{"compound": "TiNbInC", "space_group": "P-6m2, #187", "system": "(11-20) slab, film thickness 4.7 Å", "method": "PET-MAD-S 1.6 (machine-learned potential)", "γ_surf [J m⁻²]": 2.31}
{"compound": "wollastonite (CaSiO3)", "space_group": "P-1, #2", "system": "gallium atom occupying a silicon lattice site (site 2 of 3), 1/6 substitution", "method": "LDA", "cell spin magnetic moment [Bohr magnetons]": 1, "largest atomic spin magnetic moment [Bohr magnetons]": 0.182}